Calculated properties

With optB88-vdW//r2SCAN+rVV10, we obtain for the reaction MoCl5 → MoCl4* + Cl* at a full inhibitor layer of 1-hexene (bound by BuCHCH2 → C6H11* + ½ H2; 3.4 per nm²) on W (110), bare (1.48 nm² cell) (remark: not checked against measurements; from a constrained structure, not a true saddle; the inhibitors move aside, over an unknown barrier; the top may be a constrained point on the way into the layer) a ΔE‡ relative to the separated reactants of -1.26 eV and an ETS(inhibited) − ETS(uninhibited), each at its best site of 4.73 eV.
With LAK with a full core hole on r2SCAN geometries, we obtain for an O atom (of a hydroxyl; neighbours Zn at 1.99 Å (which has 4 O), Zn at 2.01 Å (4 O), Zn at 2.02 Å (4 O); H at 0.995 Å; 1.0 Å from the defect) at interstitial H (charge +1; as a hydroxyl; nearest metals Zn at 2.5 Å, Zn at 2.5 Å, Zn at 2.5 Å, Zn at 2.6 Å and Zn at 2.7 Å) in a-In-Zn-O (cation ratio In:Zn = 1:3) (remark: such values missed their lab check; a learned potential made the glass) an O K-edge onset energy relative to that of the same atom in the defect-free cell of 2.06 eV and a centre-of-gravity shift of the O K-edge absorption spectrum with respect to the same atom in the defect-free cell of 1.27 eV.